First-principles data

compound & system & method & remark & density of states within about 0.2 eV of the Fermi energy [states/eV per atom] \\
\hline
Sc$_{2}$NiAs & film, in (010) orientation,, about 9 Å thick (on the ordered crystal's own axes) & hybrid DFT (HSE06) & doubtful: the cells may be in different spin or electronic states, so their differences needn't come from the stated change & 0.447 \\